First-principles data

r²SCAN gives As substituting for Sb in half-Heusler LuPtSb (1/8 substitution) a computed gap between filled and empty levels of 0.000 eV.

HSE predicts that a (001)-oriented surface of Ca3InN3 (#63) (slab thickness = 12.5 Å) has an electron affinity of 2.87 eV.

HSE gives AlFeMnZn (#47) a longitudinal speed of sound in a polycrystal of 5.486 km/s, a transverse speed of sound in a polycrystal of 3.196 km/s and an elastic Debye temperature of 434.4 K.

r²SCAN predicts that AgAlS4Zn2 (#121) has a lattice constant a of 5.539 Å and a lattice constant c of 10.63 Å.

r2SCAN+SOC gives C2N3Ta5 (#8) a density of states within about 0.4 eV of the Fermi level of 0.448 states/eV per atom.

GAM gives InMoO4 (#65) a magnetic moment of 0.17 μB/atom.

MACE-MPA-0 (machine-learned potential) gives a neutral S vacancy (site 3 of 3) in Ba2ThCu2S5 (C2/m) (30-atom cell, from the pure elements) a formation energy of 3.90 eV.

MS-PBEl gives a sheet of TaWS2Se2 (remark: doubtful) a work function of 5.69 eV.

optPBE-vdW gives Si substituting for Ge in Cu2Sb-type MnAlGe (P4/nmm) (1 in 8) a density of states within about 0.4 eV of the Fermi level of 0.532 states/eV per atom, a spin polarisation near the Fermi level of -40.74 %, a net spin moment of the cell of 13.98 μB and a largest spin moment on one atom of 1.827 μB.

PET-OMat-S (machine-learned potential) predicts that Ag3PTe4 (#31) has an elastic Debye temperature of 145.5 K.

BEEF-vdW predicts that the (11-20) surface of Ti4SnC2P (P-6m2) (7.9 Å film) has a density of states within about 0.2 eV of the Fermi level of 0.483 states/eV per atom.

N12-SX predicts that Ta6PdPt (Pm-3) has a computed band gap of 0.00 eV.

HISS predicts that a neutral Sc vacancy defect (site 3 of 5) in AlN7Sc5Y (#8) (supercell of 42 atoms) (remark: doubtful: the moment doesn't fit the electron count, so bands are partly filled on this k-mesh) has a computed widest gap near the Fermi level of 1.235 eV, a computed gap between filled and empty levels of 0.000 eV, a net spin moment of the cell of 2.25 μB and a largest spin moment on one atom of 0.746 μB.

rSCAN gives a (110)-oriented surface of N2Si (#205) (slab thickness = 9.4 Å) an ionization potential of 5.85 eV.

As measured, Y2O3 (Ia-3) has a bulk modulus of 145 GPa. GGA-PBEsol predicts that Y2O3 (R-3c) has a bulk modulus of 147 GPa.

r2SCAN+SOC predicts that a (110)-oriented surface of NbPdTi2 (#123) (slab thickness = 4.5 Å) has a density of states within about 0.2 eV of the Fermi level of 1.615 states/eV per atom.

HISS predicts that CaMg2AsSb (P3m1) has a computed widest gap near the Fermi level of 1.821 eV and a computed gap between filled and empty levels of 1.821 eV.

r²SCAN gives a neutral La vacancy defect (site 2 of 2) in La6P5S (#12) (supercell of 36 atoms) a density of states within about 0.4 eV of the Fermi level of 0.135 states/eV per atom.

GGA-PBEsol predicts that a sheet of Nb2Se3 has a density of states within about 0.4 eV of the Fermi level of 0.386 states/eV per atom.

HSE gives a neutral Ni vacancy (site 2 of 2) in LiNiSO4F (P-1) (32-atom cell) (remark: doubtful: a hybrid seldom loses a moment, so this one has probably kept a false state from its start) a computed widest gap near the Fermi level of 2.119 eV, a computed gap between filled and empty levels of 1.123 eV, a net spin moment of the cell of 0.000 μB and a largest spin moment on one atom of 1.786 μB.

r²SCAN predicts that As substituting for S (next to 1 Mg and 3 Ti) in Mg2S8ScTi3 (#166) (1/16 substitution) has a lattice constant a of 7.258 Å, a lattice constant c of 18.52 Å, a mean distance from the doped site to its 4 nearest neighbours of 2.528 Å and a change in volume per atom of 1.079 %.

HSEsol gives Mo3Se7TeV (#8) a density of states within about 0.4 eV of the Fermi level of 0.321 states/eV per atom.

AM05 predicts that the (11-20) surface of LaYCu2Si2 (P-3m1) (8.3 Å film) (remark: doubtful: the cells may differ in a second way, such as a distortion that only some of them made, so their differences needn't come from the stated change) has a work function of 3.19 eV.

DSH predicts that BeMgO4Zn2 (#121) has a computed widest gap near the Fermi level of 5.372 eV and a computed gap between filled and empty levels of 5.372 eV.